[r2SCAN molecular dynamics] amorphous SiO2 (1.4 free OH nm⁻²), one impact of a neutral 25 eV Ar atom, incident along the normal, aimed at a point 0.1 Å from the middle of the widest gap between the top atoms, on a line that passes 0.78 Å from O 3.4 Å below the top and 1.48 Å from Si 3.7 Å below the top, slab at 0 K (remark: not checked against measurements; one trajectory, not a mean; a learned potential made the glass): N_broken (slab bonds, final) = 0.00